Within PBEsol+DMFT, copper monoxide (CuO) (#88) (keeping the AgO lattice) is found to have a largest long-lived d-shell local moment in the paramagnetic state of 0.024 Bohr magnetons and a largest instantaneous d-shell magnetic moment of 0.883 Bohr magnetons.

Within LDA, Cs2InScS4 (#164) is found to have an average volume per atom of 25 Å³ per atom.

Within PBEsol, PGaSO6 (#149) is found to have a CBM effective mass of 0.55 m0.

ordered Cd0.25Hg0.75Se (#221) was studied in HSE03, where its theoretical band gap Eg equals 0.0 eV.

Within r2SCAN, BaCaAsBr (R-3m) (remark: without LO-TO splitting) is found to have an ω_max(Γ) of 208 cm⁻¹.

Within PBEsol, KSrSb (P63/mmc) is found to have a θD from the mean sound velocity of 212.4 K.

Within PBEsol+SOC, V4CoAg (#123) is found to have an average DOS within approximately ±0.2 eV of the Fermi level of 1.138 states/eV per atom.

RhAl3 (Cmcm) was studied in r2SCAN (remark: without LO-TO splitting), where its ω_max(Γ) equals 400 cm⁻¹.